DFT results

1. AlBN2 (space group P-4m2), biaxial ε∥ = -0.75%, (110) plane: HSE calculated band gap 4.38 eV